First-principles data

[TASK] Si on C's site near the interface of nitrided SiO2 on the polar faces of 4H-SiC, 3.1 Å into the 4H-SiC from interface 2, the C face, (000-1), of 4H-SiC against nitrided SiO2, at a site bonded to 4 Si (remark: one site in one model; includes a wider rearrangement of the stack; not converged with the cell's size; the same calculation in HSE06 missed its lab check): defect level (+4/+1) above E_V of 4H-SiC = 0.07 eV